Calculated properties

ScAsO$_4$ in P2$_1$/c
functional: r²SCAN+rVV10
B$_0$: 210 GPa

SrCaHf$_2$O$_6$ in P4$_2$mc
functional: r²SCAN+rVV10
B$_0$: 174 GPa

Ni₄DyAs₂ in P4₂/mnm, No. 136
functional: DFT-r2SCAN
B$_0$: 162 GPa

La$_2$NiCu$_2$ in Cmcm
functional: DFT-r2SCAN
B$_0$: 62 GPa

Sc2TaC2 in P-3m1
functional: DFT-r2SCAN
B$_0$: 139 GPa

Li$_2$In$_5$As$_3$Te$_4$ in I-4m2
functional: r²SCAN+rVV10
B$_0$: 39 GPa

Ir2CuB2 in P-3m1
functional: DFT-r2SCAN
B$_0$: 219 GPa

La$_3$Cu$_3$As$_4$ in I-43d
functional: r²SCAN+rVV10
B$_0$: 87 GPa

Li$_3$Ba$_3$Sm$_2$ScO$_9$ in C222$_1$
functional: r²SCAN+rVV10
B$_0$: 101 GPa

BaAgScSe$_3$ in Cmcm
functional: DFT-r2SCAN
B$_0$: 51 GPa

Lu$_3$Ti$_{13}$C$_8$ in R-3m
functional: DFT-r2SCAN
B$_0$: 126 GPa

Ni$_7$Zn$_6$Ge$_2$ in R-3m
functional: DFT-r2SCAN
B$_0$: 155 GPa

NiF3 in R-3
functional: r²SCAN+U
B$_0$: 57 GPa

MoAs2 in C2/m
functional: DFT-r2SCAN
B$_0$: 150 GPa

ScNb$_3$C$_3$ in I4$_1$32
functional: DFT-r2SCAN
B$_0$: 210 GPa

Na$_5$Li(C$_2$O$_4$)$_3$ in P1
functional: r²SCAN+rVV10
B$_0$: 42 GPa